non-crystalline In–Ga–Zn oxide with [In]:[Ga]:[Zn] = 1:1:4, Zn atom (bonded to 4 O; 3.74 Å from the defect) at interstitial H (charge -1; as a hydroxyl; nearest metals Zn at 2.3 Å, Zn at 2.7 Å, Zn at 2.7 Å, Ga at 2.8 Å and In at 2.8 Å)
functional: HSE06 on r2SCAN geometries
remark: such values missed their lab check; a learned potential made the glass; metals trap two of the electrons, and in HSE06 such forms are almost never as stable as charge +1; includes a lasting rearrangement of the glass
quadrupole coupling C_Q of ⁶⁷Zn: -13.8 MHz